Computed values

Compound	System	Functional	Remark	Result
interstitial H near the interface of SiO2 with Al0.25Ga0.75N of either polarity	Al0.25Ga0.75N(0001) metal face/a-SiO2 interface 1, 1.0 Å into the SiO2, coordinated to 1 O at q = +1, to 1 Ga at q = -1	TASK	one site in one model; the H stays a proton, with its electrons on the stack's own atoms; the same calculation in HSE06 missed its lab check	effective correlation energy U for defect charge q = 0 -2.00 eV
interstitial B in amorphous Ta36Si14N50	geometry-optimized from the largest cavities, site average	r2SCAN	this method missed its lab check; a learned potential made the glass; the glass settled further at some sites; an estimate, as the glass settled further at some sites; single hops understate the barrier to diffusion	E_sol(TS) of the lowest-barrier hop, ref. bulk B 1.42 eV
the gas-phase protolysis RhClF5 + HCl → RhCl2F4 + HF	-	ωB97X-D3(BJ)	-	first reactant's reacting Rh–F bond length 1.81 Å; Mayer bond order of the first reactant's reacting rhodium–fluorine bond 0.88; q(Rh) (Hirshfeld, reactant 1) 0.86 e; r(H-Cl) for the reacting bond of reactant 2 1.28 Å; Mayer bond order of the reacting H-Cl bond in the second reactant 0.99
tetragonal rutile tin(IV) oxide	S_O, charge +1, spin 1/2, about C2v symmetry, nucleus: S with 3 Sn at 2.36 to 2.40 Å, part of the defect and with the most spin	HSE06	this charge is never the stable one; the isotropic part lacks core polarization	A_iso(³³S) 31.4 MHz; ³³S anisotropic hf interaction constant b (A_parallel = a_iso + 2b) 78.9 MHz
a-InGaO (In:Ga = 1:5)	H atom (of a hydroxyl; nearest O at 0.983 and 1.76 Å; its O has Ga at 1.83 Å (which has 4 O)) at interstitial H (charge -1; as a hydroxyl; nearest metals Ga at 2.3 Å, Ga at 2.5 Å, Ga at 2.6 Å, Ga at 2.7 Å and Ga at 2.7 Å)	HSE06 on r2SCAN geometries	such values missed their lab check, which had only other elements; a learned potential made the glass; metals trap two of the electrons, and in HSE06 such forms are almost never as stable as charge +1; includes a lasting rearrangement of the glass	²H QCC (C_Q) 0.231 MHz; ηQ 0.05
polar orthorhombic (Pca21) Hf0.25Zr0.75O2 with Ba on 3.12% of the cation sites and compensating vacancies on 1.56% of the O sites	stress-free, one quasi-random Zr24Hf7BaO63 cell	PBEsol	not checked against measurements	mean electronic dielectric constant 5.40
a-GaZnO (Ga:Zn = 1:1)	Ga atom (with a share of the trapped electrons; neighbours O at 1.90, 1.91 and 2.09 Å; nearest metal Zn at 2.52 Å; 1.62 Å from the defect) at an O vacancy (charge 0; the missing O was bonded to 2 Ga and 1 Zn; nearest metals Zn at 1.5 Å, Ga at 1.6 Å, Ga at 2.5 Å, Zn at 3.0 Å and Ga at 3.3 Å)	r2SCAN ΔSCF	not checked against measurements; a learned potential made the glass	Ga 2p chemical shift in binding energy, referenced to the average of all Ga sites in the defect-free film -0.29 eV
α-cristobalite SiO2(101) with 4.9 single silanols per nm²	band of the symmetric C-H stretch of CH2 bonded to two C (mixed with the C-H stretch of CH bonded to two C and Ir; the higher in wavenumber of 2 such; 2 modes per cell) at the reacting site after the step O-H* + Ir(EtCp)(cod) → O-Ir(cod)* + EtCpH (cod = 1,5-cyclooctadiene), 1.6 nm² cell	PBEsol	not checked against measurements; another conformer than in r2SCAN+rVV10; the product may have lower forms	integrated IR absorption intensity per cell, polarised along the surface normal 40 km/mol
Ho-doped tetragonal (P42/nmc) ZrO2 with Ho on 6.25% of cation sites and compensating vacancies on 1.56% of O sites	fully relaxed, single Zr30Ho2O63 SQS	LDA	the same calculation in r2SCAN+rVV10 missed its lab check	energy relative to the polar orthorhombic Pca2_1 phase -22.4 meV per formula unit
α-gallium mononitride	Pt_Ga, charge +1, spin 1, about Cs symmetry, nucleus: Ga with 4 N at 1.93 to 1.96 Å, 3.22 Å from the atom with the most spin	DD-PBE0 on HSE06 geometries	the ground state is unsure	CQ(⁶⁹Ga) 9.74 MHz; Voronoi atomic spin population ρ 0.002 electrons
alpha-quartz germanium(IV) oxide	Br_i, in the lowest-lying minimum on its diffusion path	r2SCAN	not checked against measurements	lowest principal elastic dipole moment at charge +1 and EF = Ev (positive sign: defect expands the lattice) 5.2 eV; second-largest principal value of the elastic dipole tensor Pij at q = +1 with the Fermi level at the valence band edge (positive sign for expansion) 5.9 eV; maximum eigenvalue of the elastic dipole tensor Pij for q = +1 and EF = E_VBM (positive = expansive) 9.1 eV
V_OH defect (one H inside an O vacancy) in a-In-Ga-Sn-O with In:Ga:Sn = 1:1:1	-	DD-PBE0	a learned potential made the glass; not checked against measurements; some of its traps are shallow in r2SCAN, and may ionise in a larger cell; at some sites another trap is over 1 eV lower	transition energy E(+1/-1), standard deviation over sites 0.25 eV; site-to-site standard deviation of the +1/-1 thermodynamic transition level, allowing any energy-lowering hop in each charge state 0.34 eV